First-principles data

When CaCuGe (P6̄m2, no. 187) is calculated with r2SCAN+SOC (remark: doubtful), the density of states within about 0.2 eV of the Fermi energy is 0.329 states/eV per atom and the avg. Fermi velocity v_F is 6.738 10⁵ m/s. We ran rev-vdW-DF2 on ordered Sn₀.₃₇₅Si₀.₆₂₅ (R3m, no. 160) and found that its V/N is 26 A^3/atom. We ran DD-r2SCANH+SOC on K6O2Te (P-31m) (on the lattice of K6O2Se) and found that its calculated bandgap energy is 3.4 eV. When In₂GaAl₂As₅ (R3m, no. 160) is calculated with GGA-PBEsol, the VRH shear modulus G is 33.67 GPa, the Hill-averaged Young's modulus is 85.90 GPa, the single-crystal elastic constant C11 is 113.9 GPa, the single-crystal elastic constant C12 is 40.70 GPa and the single-crystal elastic constant C13 is 34.84 GPa. When Zr₈Fe₃Ni (P422, no. 89) is calculated with HSE, the density of states within about 0.4 eV of the Fermi energy is 0.635 states/eV per atom. We ran HSE on Hf2PtNiGe2 (R3m) (remark: without LO-TO splitting) and found that its maximum zone-center phonon frequency (no LO-TO splitting) is 244 cm⁻¹. When Ta₂Ni₂Sn (Cmmm, no. 65) is calculated with GGA-PBEsol, the compression modulus is 187 GPa. When YTl2BiSe2S2 (P2/m) is calculated with r²SCAN, the average bond length from S to its 6 closest atoms is 3.076 angstrom and the average bond length from Se to its 6 closest atoms is 3.064 angstrom. When ZrMoN (P4/nmm, no. 129) is calculated with PET-MAD-S 1.6 (machine-learned potential), the VRH shear modulus G is 132.9 GPa, the Hill-averaged Young's modulus is 335.0 GPa, the single-crystal elastic constant C11 is 396.4 GPa, the single-crystal elastic constant C12 is 163.0 GPa, the single-crystal elastic constant C13 is 145.2 GPa and the single-crystal elastic constant C33 is 396.0 GPa. When Cd₂Pb₂SnS₅ (R3m, no. 160) is calculated with PET-OMat-S+D3(BJ) (machine-learned potential), the single-crystal elastic constant C44 is 33.97 GPa, the Poisson's ratio ν_H in the Hill approximation is 0.309, the longitudinal wave speed c_L in a polycrystal is 3.882 km s⁻¹, the transverse acoustic velocity v_T in polycrystalline form is 2.041 km s⁻¹ and the θ_D^el is 238.5 K. We ran GGA-PBEsol on MoPd (Pmma, no. 51) and found that its ΔH_f is 0.0 eV per atom. When Pd₄S (P4̄2₁c, no. 114) (under uniaxial strain of +3.6% in the [100] direction) is calculated with mBEEF, the density of states within about 0.2 eV of the Fermi energy is 0.533 states/eV per atom. We ran HSE on Al₂B₃N₄As (Imm2, no. 44) (remark: doubtful: it includes the strain energy of another functional's geometry) and found that its ΔH_f is -0.7 eV per atom. We ran HISS on Ag₂CdGeS₂Te₂ (Fmm2, no. 42) and found that its calculated lowest direct bandgap is 1.057 eV. When Na₂Au₂SnPbO₄ (C2, no. 5) is calculated with HSE, the calculated lowest direct bandgap is 1.776 eV. When LiHgI₃ (C2/m, no. 12) is calculated with HSE, the calculated bandgap energy is 2.3 eV. We ran r2SCAN+D3(BJ) on HfSn₃SSe₇ (P3m1, no. 156) and found that its ΔH_f is -0.7 eV per atom. We ran r²SCAN on Ca₄MgSe₅ (R3̄m, no. 166) and found that its reciprocal of the direction-averaged inverse hole effective mass is 0.485 mₑ. When Ag2TeI4 (I4/m) is calculated with GGA-PBEsol, the V/N is 35 A^3/atom. We ran GGA-PBEsol on VPd₂ (Immm, no. 71) (under uniaxial strain of -1.6% in the [001] direction) and found that its calculated bandgap energy is 0.0 eV. We ran MS-B86bl on CaPbHfZrO₆ (Cm, no. 8) (remark: doubtful: the cell and its end members may not have kept one structure) and found that its mixing energy relative to CaPbHf₂O₆ and CaPbZr₂O₆ in the Imm2 structure is 0.225 meV per atom. When LaScO2 (R-3m) is calculated with SevenNet-l3i5 (machine-learned potential), the min. optical phonon freq. at Γ (imag. as negative) is 80.91 cm⁻¹. We ran r²SCAN on ordered Hf₀.₅Zr₀.₅O₂ (I4̄m2, no. 119) and found that its calculated bandgap energy is 4.6 eV. We ran r2SCAN+SOC on ordered InP₀.₅Sb₀.₅ (Cm, no. 8) (remark: doubtful: the gap is so narrow that the bands may be crossed or inverted) and found that its calculated bandgap energy is 0.1 eV.